Computed values

At the HSE06 level, O interstitial near the interfaces of HfO2 on SiO2 on Si(001) (0.6 Å into Si, measured from interface 1, the upper (001) Si face in contact with SiO2, 2 Si bonds (q = 0), 2 Si bonds (q = -2)) (remark: one site in one model; one charge is only metastable; its rebonding leaves an atom further out short of a bond; the defect moves or rebonds away from this site; not converged with the cell's size; its depth differs with its charge; this method missed its lab check) shows a defect level (0/-1) above EV of silicon of 3.57 eV, an EC − Et (0/-1, Si) of -2.44 eV, an Et − Ev (0/-1), a-SiO2 of 7.42 eV, an E_CBM(a-SiO2) − ε(0/-1) of 0.05 eV, an Et − Ev (0/-1), a-HfO2 of 6.76 eV and an E_CBM(a-HfO2) − ε(0/-1) of -1.21 eV. According to HSE06, an O vacancy with added N near the interface of SiO2 on Si(001) (model 3) (0.4 Å into the amorphous SiO2 from interface 1) (remark: one site in one model; one charge is only metastable; the defect moves or rebonds away from this site; its rebonding leaves an atom further out short of a bond; this method missed its lab check) has a defect level (0/-1) above EV of silicon of 1.39 eV.